r²SCAN run on YGa6/AlSb (001) Schottky junction finished: interfacial energy σ = 0.21 J/m²
r²SCAN run on Zr2Si/Si (001) Schottky junction, with Ge segregation finished: interfacial energy σ = 0.64 J/m²